Computed values

When an O atom (bonded to 1 In and 3 Zn at 1.85 to 2.24 Å) in glassy InGaZnO4 (melt-quench model no. 4, without defects) is calculated with LAK on r²SCAN geometries (remark: such values missed their lab check; a learned potential made the glass), the ¹⁷O quadrupole coupling C_Q (eQV_zz/h) is 2.88 MHz.